Calculated properties

Formula	Symmetry	Case	Method	Remark	Result
aqueous conversion of [Mn(C3H4N2)(H2O)5]²⁺ (octahedral, sextet, ligand bound by 1 ring N, protonated at ring N) to [Mn(C3H4N2)(H2O)4]²⁺ (trigonal bipyramidal, sextet, ligand bound by 1 ring N, protonated at ring N)	-	balanced by liquid water; ligand, in any protonation state: pyrazole	LC-ωPBE-D3(BJ)/SMD//B3LYP-D4 with no outer waters	not checked against measurements	ΔG°(25 °C) 13.5 kJ mol⁻¹
solid W(C12H10N3)2(NtBu)2 (C12H10N3 has SMILES c1ccc(N=N[N-]c2ccccc2)cc1)	-	molecular crystal, space group P-1, 2 formula units per primitive cell	r2SCAN+rVV10//rev-vdW-DF2	the same calculation in rev-vdW-DF2 missed its lab check on differences between like compounds	sublimation energy at 0 K without ZPE 188.8 kJ mol⁻¹; subl. enthalpy (298 K, ΔE$_{static}$ − 2RT approximation) 183.8 kJ mol⁻¹
gaseous IrS2	-	name: iridium disulfide	binary-encounter-Bethe (BEB) theory on Hartree-Fock orbitals with an ωB97M-V threshold	not checked against measurements; Hartree-Fock's electronic state may differ from DFT's; spin-contaminated	total ionisation cross section σ$_{ion}$ for 70 eV electrons 12.0 Å²; total ionisation cross section σ$_{ion}$ for 100 eV electrons 11.4 Å²; total ionisation cross section σ$_{ion}$ for 200 eV electrons 8.91 Å²; total ionisation cross section σ$_{ion}$ for 500 eV electrons 5.17 Å²; total ionisation cross section σ$_{ion}$ for 1000 eV electrons 3.12 Å²
Cu$_{2}$HfIn	Fm$\bar{3}$m	-	r2SCAN + spin-orbit coupling	not checked against measurements	squared Drude plasma energy 31.0 eV²
(10$\bar{1}$4)-oriented MgCl$_{2}$ surface	-	reaction Mg* + 2 Cl* + NH3(g) → Mg vacancy + MgCl2(NH3)(g) at a top Mg atom (originally bonded to 5 Cl), 1.56 nm² cell	rev-vdW-DF2//r2SCAN+rVV10	not checked against measurements	ΔE$_{rxn}$ per atom removed (overall reaction) 1.87 eV
perovskite SrTiO$_{3}$ with 4 Sr replaced by Y and 4 Ti by Al in a supercell of 8 formula units	-	one quasi-random cell, stress-free, space group P1	r2SCAN+rVV10	not checked against measurements	average Al bond length 1.913 Å; minimum Al bond distance d$_{min}$ 1.886 Å; effective coordination number (ECoN) of Al 6; maximum aluminum offset with respect to its site in the ideal structure 0.03 Å; maximum oxygen offset with respect to its site in the ideal structure 0.57 Å
m-hafnium oxide	-	S$_{O}$, charge +3, spin 1/2, on the O site with 3 Hf at a mean 2.08 Å, about C1 symmetry, nucleus: Hf with 7 O at 2.09 to 2.25 Å and 1 S at 2.61 Å, 2.61 Å from the atom with the most spin	PBEsol on HSE06 geometries	this charge is never the stable one	local spin population from Voronoi analysis 0.004 electrons
Mo vacancy in a stack of amorphous Al2O3 between Mo(110) electrodes	-	in the electrode's outer plane at interface 1, at a site bonded to 3 Al + 10 Mo, 8.9×10¹³ per cm²	r2SCAN meta-GGA	one site in one model; the defect moves or rebonds away from this site; includes a wider rearrangement of the stack; not checked against measurements	formation energy at the electrode's Fermi level (against bcc Mo) 0.91 eV
NH$_{3}$_ad + I_ad → NH$_{2}$_ad + HI_ad on TiSi(210) (Si-terminated, b < c < a)	-	-	harmonic transition-state theory on RPBE//rev-vdW-DF2	-	log10 of the backward rate constant in site⁻¹ s⁻¹ at 300 °C and unit coverages 11.5
gas-phase reaction Al(N(CH3)2)I2 → AlI2 + N(CH3)2	-	-	a collision-limit estimate on CCSD(T)//PBE0-D3(BJ) with Lindemann falloff	not checked against measurements	log k upper limit (base 10, k in s⁻¹) at 300 °C and 100 Pa N$_{2}$ -15.0
Cu (copper)	Fm$\bar{3}$m	(111) cleavage with H occupying interstitial sites on the fracture plane, 9.04 H per nm² or 1 per 2 primitive cells of the plane, neutral cell, cut between atomic planes 2.06 Å apart	r2SCAN meta-GGA	-	rigid decohesion energy at an opening of 0.25 Å 0.232 J m-2; rigid decohesion energy at an opening of 0.45 Å 0.564 J m-2; rigid decohesion energy at an opening of 0.65 Å 0.900 J m-2; rigid decohesion energy at an opening of 0.9 Å 1.261 J m-2; rigid decohesion energy at an opening of 1.4 Å 1.749 J m-2; rigid decohesion energy at an opening of 2.2 Å 2.102 J m-2
copper on the Al sublattice at the Σ3 (111)[1$\bar{1}$0] symmetric tilt grain boundary in RuAl with the CsCl structure	-	6.49 solute atoms per nm²	r2SCAN + Landauer transport	this method missed its lab check on pure metals' clean boundaries; may not be converged	segregation-induced change in GB specific resistance -0.45 fΩ m²; specific resistance (resistance × area) 1.05 fΩ m²; mean electron reflectivity 59.3 %; ballistic Landauer conductance per unit area 0.5649 ×10¹⁵ S/m²
free-standing (011) slab of polar orthorhombic (Pca21) ZrO$_{2}$ with 8 cation layers	-	polar axis c, 1×2 cell, with 1 × (OH⁻ added on the positive face and H⁺ added on the negative face) per 76 Å² cell	r2SCAN+rVV10	not checked against measurements	layer-averaged cation Bader charge (cation layer 1, numbered from the positive face of the polarisation) 2.63 e; layer-averaged cation Bader charge (cation layer 2, numbered from the positive face of the polarisation) 2.66 e; layer-averaged cation Bader charge (cation layer 3, numbered from the positive face of the polarisation) 2.67 e; layer-averaged cation Bader charge (cation layer 4, numbered from the positive face of the polarisation) 2.68 e; layer-averaged cation Bader charge (cation layer 5, numbered from the positive face of the polarisation) 2.68 e; layer-averaged cation Bader charge (cation layer 6, numbered from the positive face of the polarisation) 2.67 e
elementary step SiCl$_{3}$F* → SiCl$_{3}$* + F* on the Ni-terminated (100) surface of δ-Ni$_{2}$Si (axes b < a < c)	-	-	optB88-vdW//rev-vdW-DF2	not checked against measurements	ΔE$_{rxn}$ (species adsorbed separately) -0.26 eV
half-Heusler MgNiSb	-	-	RPBE + Boltzmann transport	the same calculation in r2SCAN missed its lab check	intrinsic (phonon-limited) resistivity ρ at 295 K 9.83 μΩ·cm; intrinsic (phonon-limited) resistivity ρ at 373 K 12.7 μΩ·cm; intrinsic (phonon-limited) resistivity ρ at 673 K 23.2 μΩ·cm
LiIrIn2	Fm-3m	r2SCAN structure	LAK + Boltzmann transport with a constant mean free path	the same calculation in r2SCAN missed its lab check	Hall carrier concentration n$_{H}$ at 295 K (from the magnitude of the mean R$_{H}$) 8.82 ×10²² cm⁻³; Hall mobility per nm of mean free path at 295 K 0.723 cm² V⁻¹ s⁻¹
HfZrO4	Pc	Co on Hf's site, net spin 5 μB at charge 0 and 4 μB at charge -1	DD-r2SCAN	the same atoms are lower as another defect; a real capture probably passes through an excited state; the host also self-traps holes; from an extrapolated curve; such barriers missed their lab check, and real ones can be far lower	classical barrier for hole capture at charge state -1 (configuration-coordinate diagram) 0.03 eV
oxygen vacancy near the a-HfO$_{2}$/a-InGa$_{3}$Zn$_{2}$O$_{8}$ interface	-	0.2 Å into the amorphous HfO2 from interface 1, at a site bonded to 2 Hf + 1 In	HSE06 hybrid DFT	one site in one model; shallow levels aren't counted; includes a wider rearrangement of the stack; a lower structure may be missing	equilibrium charge state over the entire bandgap of amorphous InGa$_{3}$Zn$_{2}$O$_{8}$ 2 e
otherwise pristine 2×1-reconstructed silicon (001) surface	-	band of the Ge-H stretch of GeH bonded to Ge and two Si (2 modes per cell) at the reacting site before the step H* + H* → H2(g) (at the two atoms of one dimer (Ge-H and Ge-H)), 2.4 nm² cell	GGA-PBEsol	-	mean internuclear distance r of the bonds taking part in the stretch 1.546 Å
water attack facilitated by H$_{3}$PO$_{4}$(aq) on the SiN_x model cluster SiF$_{3}$-NH$_{2}$ with rupture of the Si–N bond	-	3 further explicit waters, etchant at 1 mol/L, an alternative to the lowest path found, associative path	ωB97M-V/C-PCM//B3LYP-D4	this method missed its lab check; ωB97M-V's Si-N barriers are far below those from measured etch rates	effective activation Gibbs energy at 25 °C (maximum rise above the lowest preceding minimum, reactants included) 64.3 kJ mol⁻¹
Si$_{2}$N$_{2}$O (disilicon dinitride oxide)	Cmc2$_{1}$	(H$_{i}$–H$_{i}$) defect complex, charge +1, spin 1/2, about C1 symmetry, nucleus: N with 1 H at 1.06 Å and 3 Si at 1.82 to 1.84 Å, 2.55 Å from the atom with the most spin	r2SCAN on HSE06 geometries	this charge is never the stable one	C$_{Q}$(¹⁴N) 1.30 MHz; local spin population from Voronoi analysis 0.057 electrons
amorphous Hf0.5Zr0.5O2 on amorphous SiO2	-	Hf atom (bonded to 7 O at 2.10 to 2.31 Å; 3.0 Å into the amorphous Hf0.5Zr0.5O2 from the interface) in a stack	HSE06 hybrid DFT	one small model of the interface	q_Hf (IAO, ground state) 1.57 e
the gas-phase reaction AsH2Cl → AsH + HCl	-	-	transition-state theory on r2SCAN-D4//PBE0-D3(BJ)	not checked against measurements; the products need a change of spin	log10 of the high-pressure-limit rate constant in s⁻¹ at 200 °C -10.1; log10 of the high-pressure-limit rate constant in s⁻¹ at 300 °C -5.9; log10 of the high-pressure-limit rate constant in s⁻¹ at 400 °C -2.9
Ruddlesden-Popper-type Sr$_{2}$TiO$_{4}$ in which Sr is partly replaced by La and Na (2 and 2, respectively, per 4 formula units)	-	lowest arrangement found, stress-free, space group Cmm2	r2SCAN+rVV10	not checked against measurements	effective coordination number (ECoN) of Na 7.9; maximum sodium offset with respect to its site in the ideal structure 0.15 Å; average Sr bond length 2.636 Å; minimum Sr bond distance d$_{min}$ 2.393 Å; effective coordination number (ECoN) of Sr 8.5; maximum strontium offset with respect to its site in the ideal structure 0.09 Å